With DFT-HSE06, we obtain for Pd2PtHg5Te in P-4m2 a bulk modulus in HSE06 of 84 GPa, a shear modulus in HSE06 of 22 GPa and a Young's modulus in HSE06 of 60 GPa.
Calculations on ZnBeSi2N4 in I-4 with DFT-HSE06 yield a bulk modulus in HSE06 of 226 GPa, a shear modulus in HSE06 of 151 GPa and a Young's modulus in HSE06 of 370 GPa.